Computed values

* InRh₅Fe₄ (space group P4/mmm): r²SCAN per-atom electron population of the occupied Fe(3d) states 6.4, occupied Fe 3d band center relative to the Fermi level -4.06 eV, per-atom electron population of the occupied Rh(4d) states 8.4, occupied Rh 4d band center relative to the Fermi level -3.13 eV, per-atom electron population of the occupied In(5s) states 1.0, occupied In 5s band center relative to the Fermi level -6.90 eV
* YbCN₃H₃ (space group P6₃/m): r²SCAN per-atom electron population of the occupied Yb(5d) states 0.9, occupied Yb 5d band center relative to the Fermi level -6.31 eV, per-atom electron population of the occupied Yb(4f) states 13.9, occupied Yb 4f band center relative to the Fermi level -0.15 eV, per-atom electron population of the occupied C(2p) states 1.7, occupied C 2p band center relative to the Fermi level -9.42 eV
* Nb₂Ti₃Si₄ (space group P2₁/c): r²SCAN per-atom electron population of the occupied Ti(3d) states 3.1, occupied Ti 3d band center relative to the Fermi level -2.04 eV, per-atom electron population of the occupied Nb(4d) states 4.4, occupied Nb 4d band center relative to the Fermi level -2.60 eV, per-atom electron population of the occupied Si(3p) states 2.9, occupied Si 3p band center relative to the Fermi level -3.64 eV
* NpCdCsTe₃ (space group Cmcm): r2SCAN+rVV10 per-atom electron population of the occupied Cs(5p) states 6.0, centroid of the occupied Cs 5p PDOS (E_VBM = 0) -9.12 eV, per-atom electron population of the occupied Cd(4d) states 10, centroid of the occupied Cd 4d PDOS (E_VBM = 0) -9.19 eV, per-atom electron population of the occupied Np(6d) states 2.0, per-atom electron population of the occupied Np(5f) states 4.2
* PdZnY₂O₆ (space group P2₁/c): r²SCAN per-atom electron population of the occupied O(2p) states 5.0, centroid of the occupied O 2p PDOS (E_VBM = 0) -2.61 eV
* Al₃Cr₂Sc₄C₃ (space group C2/c): r²SCAN per-atom electron population of the occupied Sc(3d) states 1.9, occupied Sc 3d band center relative to the Fermi level -2.28 eV, per-atom electron population of the occupied Cr(3d) states 5.0, occupied Cr 3d band center relative to the Fermi level -2.26 eV, per-atom electron population of the occupied Al(3p) states 2.3, occupied Al 3p band center relative to the Fermi level -2.60 eV
* Sn₂Au₃Y₂ (space group R-3m): r²SCAN per-atom electron population of the occupied Y(4d) states 2.2, occupied Y 4d band center relative to the Fermi level -2.98 eV, per-atom electron population of the occupied Au(5d) states 9.6, occupied Au 5d band center relative to the Fermi level -5.20 eV, per-atom electron population of the occupied Sn(5s) states 1.5, occupied Sn 5s band center relative to the Fermi level -7.96 eV
* Mg3NbFe8 (space group R3m): r²SCAN per-atom electron population of the occupied Nb(4d) states 4.5, occupied Nb 4d band center relative to the Fermi level -2.36 eV, per-atom electron population of the occupied Fe(3d) states 6.8, occupied Fe 3d band center relative to the Fermi level -2.38 eV
* Sc₃La₂Si₄ (space group P2₁/c): r²SCAN per-atom electron population of the occupied La(5d) states 2.3, occupied La 5d band center relative to the Fermi level -2.32 eV, per-atom electron population of the occupied La(4f) states 0.2, occupied La 4f band center relative to the Fermi level -1.67 eV, per-atom electron population of the occupied Sc(3d) states 1.8, occupied Sc 3d band center relative to the Fermi level -1.68 eV
* AlTa₃C₂ MAX phase: r²SCAN per-atom electron population of the occupied Ta(5d) states 3.9, occupied Ta 5d band center relative to the Fermi level -3.99 eV, per-atom electron population of the occupied Al(3p) states 2.2, occupied Al 3p band center relative to the Fermi level -3.57 eV, per-atom electron population of the occupied C(2p) states 3.3, occupied C 2p band center relative to the Fermi level -5.14 eV
* LaMo2B6 (space group Immm): r²SCAN per-atom electron population of the occupied B(2p) states 2.4, occupied B 2p band center relative to the Fermi level -4.76 eV
* La₂Te₄SO₁₄ (space group P-1): r²SCAN per-atom electron population of the occupied La(5d) states 1.1, centroid of the occupied La 5d PDOS (E_VBM = 0) -3.03 eV, per-atom electron population of the occupied La(4f) states 0.2, centroid of the occupied La 4f PDOS (E_VBM = 0) -1.99 eV, per-atom electron population of the occupied Te(5s) states 1.4, centroid of the occupied Te 5s PDOS (E_VBM = 0) -7.93 eV
* RhNiCo₂ (space group Pmma): r²SCAN per-atom electron population of the occupied Co(3d) states 7.7, occupied Co 3d band center relative to the Fermi level -2.93 eV, per-atom electron population of the occupied Ni(3d) states 8.8, occupied Ni 3d band center relative to the Fermi level -2.20 eV, per-atom electron population of the occupied Rh(4d) states 8.4, occupied Rh 4d band center relative to the Fermi level -3.10 eV
* TiCr₃Cu₂S₈ (space group R-3m): r²SCAN per-atom electron population of the occupied S(3p) states 4.7, occupied S 3p band center relative to the Fermi level -3.41 eV
* CeNi2As2 (space group P4/nmm): r²SCAN per-atom electron population of the occupied Ce(5d) states 2.4, per-atom electron population of the occupied Ce(4f) states 1.2, occupied Ce 4f band center relative to the Fermi level -0.48 eV, per-atom electron population of the occupied Ni(3d) states 8.9, occupied Ni 3d band center relative to the Fermi level -2.15 eV, per-atom electron population of the occupied As(4s) states 1.6
* Nb₃In₂F₉ (space group C2/m): r²SCAN per-atom electron population of the occupied In(5s) states 1.7, centroid of the occupied In 5s PDOS (E_VBM = 0) -3.18 eV, per-atom electron population of the occupied In(5p) states 0.5, centroid of the occupied In 5p PDOS (E_VBM = 0) -4.81 eV, per-atom electron population of the occupied Nb(4d) states 3.2, centroid of the occupied Nb 4d PDOS (E_VBM = 0) -3.41 eV